DFT results

formula	case	functional	remark	initial-state chemical shift of the carbon 1s binding energy for one atom 1.9 Å from the centre of the defect, referenced to the perfect lattice [eV]	ΔE_B(C 1s) relative to the perfect crystal (initial state, mean of 3 atoms 2.0 Å from the defect centre) [eV]	ΔE_B(Si 2p) relative to the perfect crystal (initial state, mean of 3 atoms 2.9 Å from the defect centre) [eV]	initial-state chemical shift of the silicon 2p binding energy for one atom 3.0 Å from the centre of the defect, referenced to the perfect lattice [eV]	ΔE_B(Si 2p) relative to the perfect crystal (initial state, mean of 3 atoms 3.1 Å from the defect centre) [eV]	ΔE_B(Si 2p) relative to the perfect crystal (initial state, mean of 3 atoms 3.3 Å from the defect centre) [eV]
4H-SiC	substitutional Be on the Si site adjacent to H in an interstitial position, 4H polytype, -1 charge state, Si site with 4 C neighbors at 1.89–1.90 Å	r2SCAN	such values missed their lab check	-0.41	-1.17	-0.42	-0.53	-0.53	-0.53